DFT results

With RPBE + harmonic transition-state theory on rescaled rev-vdW-DF2 geometries and vibrations, we obtain for diffusion of subsurface B toward the Ni/Si-terminated NiSi(111) surface (axes b < a < c, 1.3 B atoms/nm², from its most stable site 2.15 to 4.3 Å deep to that up to 2.15 Å deep) (remark: not checked against measurements; rough, as the saddle is mainly a motion of other atoms; the saddle leads to a state with a displaced host atom) a rate constant at 200 °C expressed as log₁₀(k/s⁻¹) of 9.0, a rate constant at 300 °C expressed as log₁₀(k/s⁻¹) of 9.7 and a rate constant at 400 °C expressed as log₁₀(k/s⁻¹) of 10.2.

With transition-state theory on r²SCAN+rVV10, we obtain for the reaction Si-N + HF → Si-F + H-N of one molecule with one Si-N bond in hydrogenated amorphous silicon nitride (SiN:H) with 20% H (modelled as Si44N62H26) (at one 1.78 Å bond picked for a low transition state, with the attacked Si bonded to 4 N, and the leaving N to 1 H and 2 Si at angles of 112° and 133° to the bond) (remark: not checked against measurements; the glass is a bond-switching model; may be several orders of magnitude too high; the highest of 2 saddles; the attacked bond doesn't fully break; a higher saddle may lie on the way; no tunnelling or back reaction) a base-10 logarithm of the unimolecular rate constant in s⁻¹ for reaction of the pre-reactive complex at 25 °C of 7.4 and a decadic logarithm of the rate in s⁻¹, normalised per bond, with the dissolved molecules in equilibrium with 1 bar of gas at 25 °C of 7.4.

Calculations on inward diffusion of N at the Mo(110) surface (the most weakly bound atom of an adsorbed layer of 10.7 N atoms/nm² (6 per cell), with the others left on the surface, from its most stable site up to 2.15 Å deep to that 2.15 to 4.3 Å deep) with rev-vdW-DF2 + harmonic transition-state theory (remark: not checked against measurements) yield a rate constant at 200 °C expressed as log₁₀(k/s⁻¹) of -6.4, a rate constant at 300 °C expressed as log₁₀(k/s⁻¹) of -3.0 and a rate constant at 400 °C expressed as log₁₀(k/s⁻¹) of -0.6.

With transition-state theory on PBE0-D3(BJ) with Lindemann falloff, we obtain for the gas-phase reaction SiH2I2 → SiHI + HI (remark: the same calculation in ωB97M-V missed its lab check on main-group rates; the saddle lies below the separated products) a log10(k$_{uni}$/s⁻¹) at 300 °C, 100 Pa N$_2$ buffer gas of -10.0.

With transition-state theory on r²SCAN+rVV10, we obtain for the reaction Si-CH3 + H2O → Si-OH + CH4 of one molecule with one Si-CH3 bond in hydrogenated a-SiC containing 42 atom % H (Si$_{40}$C$_{44}$H$_{60}$ supercell) (one representative site: d(Si–C) = 1.89 Å, attacked Si neighbors 4 C, leaving C neighbors 3 H + 1 Si, ∠Si–C–X = 104°, 109°, 122° from this bond) (remark: not checked against measurements; the glass is a bond-switching model; may be several orders of magnitude too high; no tunnelling or back reaction) a base-10 logarithm of the unimolecular rate constant in s⁻¹ for reaction of the pre-reactive complex at 25 °C of -28.1 and a decadic logarithm of the rate in s⁻¹, normalised per bond, with the dissolved molecules in equilibrium with 1 bar of gas at 25 °C of -28.3.

With BEEF-vdW + harmonic transition-state theory on rescaled rev-vdW-DF2 geometries and vibrations, we obtain for S diffusion into the Al-terminated RuAl(100) surface (1.4 S atoms per nm², from the lowest-energy adsorption site to the lowest-energy subsurface site at depth ≤ 2.15 Å) (remark: not checked against measurements; the saddle leads to a state with a displaced host atom) a rate constant at 200 °C expressed as log₁₀(k/s⁻¹) of -40.9, a rate constant at 300 °C expressed as log₁₀(k/s⁻¹) of -31.7 and a rate constant at 400 °C expressed as log₁₀(k/s⁻¹) of -25.3.

With transition-state theory on r²SCAN-D4//PBE0-D3(BJ) with Lindemann falloff, we obtain for the gas-phase reaction Al(C2H5)2(dmap) → Al(CH3N(CH3)CHCH(CH3)O)(C2H5) + C2H6 (dmap: 1-dimethylamino-2-propoxide) (remark: the same calculation in ωB97M-V missed its lab check on main-group rates) a log10(k$_{uni}$/s⁻¹) at 300 °C, 100 Pa N$_2$ buffer gas of -8.1.

Calculations on the reaction B-O + H2 → B-H + H-O of one molecule with one B-O bond in borophosphosilicate glass (Si$_{28}$B$_6$P$_4$O$_{75}$, B:P:Si = 3:2:14) (attack on B with 3 O ligands, at one bond of length 1.35 Å selected for a low TS, leaving O attached to 1 B and 1 Si at 134° relative to the bond) with transition-state theory on r²SCAN+rVV10 (remark: not checked against measurements; the glass is a bond-switching model; may be several orders of magnitude too high; the highest of 2 saddles; the attacked bond doesn't fully break; no tunnelling or back reaction) yield a base-10 logarithm of the unimolecular rate constant in s⁻¹ for reaction of the pre-reactive complex at 25 °C of 0.7 and a decadic logarithm of the rate in s⁻¹, normalised per bond, with the dissolved molecules in equilibrium with 1 bar of gas at 25 °C of -9.1.

Calculations on the gas-phase reaction BHI2 → BI + HI with transition-state theory on CCSD(T)//PBE0-D3(BJ) with Lindemann falloff (remark: the same calculation in ωB97M-V missed its lab check on main-group rates; the saddle lies below the separated products) yield a log10(k$_{uni}$/s⁻¹) at 300 °C, 100 Pa N$_2$ buffer gas of -17.2.

With transition-state theory on PBE0-D3(BJ) with Lindemann falloff, we obtain for the gas-phase reaction CH3CH(CH3)NHCCH → CH3CHCH2 + CHCNH2 (remark: the same calculation in ωB97M-V missed its lab check on main-group rates) a log10(k$_{uni}$/s⁻¹) at 300 °C, 100 Pa N$_2$ buffer gas of -10.6.

Calculations on F out-diffusion at Si-terminated CoSi$_2$(111) (2.0 F atoms/nm², from the most stable subsurface site within 2.58 Å of the surface to the most stable surface site) with BEEF-vdW + harmonic transition-state theory on rescaled rev-vdW-DF2 geometries and vibrations (remark: not checked against measurements; the thin clean slab is slightly more stable with its upper planes slid; the saddle leads to a state with a displaced host atom) yield a rate constant at 200 °C expressed as log₁₀(k/s⁻¹) of 4.5, a rate constant at 300 °C expressed as log₁₀(k/s⁻¹) of 6.0 and a rate constant at 400 °C expressed as log₁₀(k/s⁻¹) of 7.0.

Calculations on inward diffusion of O at the Si-terminated TaSi2(10-12) surface (1.0 O atoms/nm², from its most stable site on the surface to that up to 2.15 Å deep) with rev-vdW-DF2 + harmonic transition-state theory (remark: not checked against measurements; a lower route may have been missed) yield a rate constant at 200 °C expressed as log₁₀(k/s⁻¹) of -20.5, a rate constant at 300 °C expressed as log₁₀(k/s⁻¹) of -14.7 and a rate constant at 400 °C expressed as log₁₀(k/s⁻¹) of -10.6.

With transition-state theory on PBE0-D3(BJ) with Lindemann falloff, we obtain for the gas-phase reaction Al(CH3CH(CH2)CH3)2Cl → AlH(CH3CH(CH2)CH3)Cl + CH3C(CH2)CH3 (remark: the same calculation in ωB97M-V missed its lab check on main-group rates; the saddle lies below the separated products) a log10(k$_{uni}$/s⁻¹) at 300 °C, 100 Pa N$_2$ buffer gas of 3.0.

With BEEF-vdW + harmonic transition-state theory on rescaled rev-vdW-DF2 geometries and vibrations, we obtain for diffusion of subsurface F toward the Al/Sc-terminated Al$_3$Sc(111) surface (1.1 F atoms/nm², from the most stable subsurface site within 2.15 Å of the surface to the most stable surface site) (remark: not checked against measurements) a rate constant at 200 °C expressed as log₁₀(k/s⁻¹) of 11.6, a rate constant at 300 °C expressed as log₁₀(k/s⁻¹) of 11.8 and a rate constant at 400 °C expressed as log₁₀(k/s⁻¹) of 11.9.

With transition-state theory on r²SCAN+rVV10, we obtain for the reaction Ti-O + H2O → Ti-OH + H-O of one molecule with one Ti-O bond in amorphous TiO2 (at one 1.92 Å bond picked for a low transition state, with the attacked Ti bonded to 5 O, and the leaving O to 3 Ti at angles of 105° and 114° to the bond) (remark: not checked against measurements; a learned potential made the glass; other bonds change too; may be several orders of magnitude too high; the search is unsure in glasses with a metal; the attacked bond doesn't fully break; no tunnelling or back reaction) a base-10 logarithm of the unimolecular rate constant in s⁻¹ for reaction of the pre-reactive complex at 25 °C of 4.5 and a decadic logarithm of the rate in s⁻¹, normalised per bond, with the dissolved molecules in equilibrium with 1 bar of gas at 25 °C of 4.5.

With transition-state theory on r²SCAN+rVV10, we obtain for the reaction Si-O + H2O → Si-OH + H-O of one molecule with one Si-O bond in low-k organosilicate glass (SiCOH) with a 1:3 CH3:Si ratio (Si$_{30}$C$_{10}$O$_{55}$H$_{30}$ supercell) (at a typical Si–O–Si linkage of 164°, breaking bond 1.6 Å, target Si bonded to 4 O, leaving O to 2 Si) (remark: not checked against measurements; the glass is a bond-switching model; may be several orders of magnitude too high; a higher saddle may lie on the way; no tunnelling or back reaction) a base-10 logarithm of the unimolecular rate constant in s⁻¹ for reaction of the pre-reactive complex at 25 °C of -20.3 and a decadic logarithm of the rate in s⁻¹, normalised per bond, with the dissolved molecules in equilibrium with 1 bar of gas at 25 °C of -21.7.